Formula & Symmetry & Case & Functional & Remark & Result \\
\hline
two-atom system of uncharged Ar and In in free space & - & lowest electronic state found & scalar-relativistic r2SCAN & - & HOMO level at 2 Å separation -2.68 eV; HOMO level at 2.2 Å separation -2.73 eV; HOMO level at 2.4 Å separation -2.78 eV; HOMO level at 2.6 Å separation -2.84 eV; HOMO level at 2.8 Å separation -2.90 eV; HOMO level at 3 Å separation -2.94 eV \\
two-atom system of uncharged Tc and Sn in free space & - & lowest electronic state found, relative to the separate atoms & scalar-relativistic LDA & not checked against measurements & pair potential V(r) at r = 0.8 Å 592.7 eV; pair potential V(r) at r = 0.9 Å 365.2 eV; pair potential V(r) at r = 1 Å 234.2 eV; pair potential V(r) at r = 1.1 Å 152.8 eV; pair potential V(r) at r = 1.2 Å 99.79 eV; pair potential V(r) at r = 1.3 Å 64.91 eV \\
amorphous multicomponent oxide with In, Ga and Zn cations in a mole ratio of 2:1:3 & - & In atom (neighbours O at 2.08, 2.12, 2.18, 2.21, 2.27 and 2.29 Å; nearest metal Zn at 3.11 Å; 3.53 Å from the defect) at an O vacancy (charge +1; the missing O was bonded to 2 In and 2 Zn; nearest metals Zn at 2.0 Å, In at 2.1 Å, In at 2.4 Å, Zn at 2.8 Å and In at 3.4 Å) & r2SCAN & not checked against measurements; a learned potential made the glass; it may ionize in a larger cell; this method's Ga and In couplings were 30 to 70% too small in two measured radicals; the isotropic part lacks core polarization; this form is never the stable one in HSE06 & A_iso(¹¹⁵In) 109 MHz; principal ¹¹⁵In hyperfine coupling constant of least magnitude 109 MHz; middle eigenvalue of the In-115 hyperfine matrix (ordered by magnitude) 109 MHz; largest-magnitude principal value of the ¹¹⁵In hyperfine tensor 110 MHz \\
beta-Si3N4 & P63/m & Nb on Si's site, in its lowest form at each charge & r2SCAN & not checked against measurements & relaxation volume in charge state +1 with the Fermi level at the valence band maximum 9.3 Å3; relaxation volume of the defect with charge +1, electron chemical potential at the CBM 11.6 Å3; dE_f/dε_∥ ((001) biaxial strain, tension positive, charge state +1, EF = E_VBM) -188 meV/%; strain derivative of the defect formation energy for uniaxial stress along [100] (tensile strain positive), charge state +1, EF at the VBM, minimum over defect orientations -92 meV/%; max. dE_f/dε over orientations (uniaxial stress ∥ [100], tensile ε > 0, q = +1, EF = E_VBM) -28 meV/% \\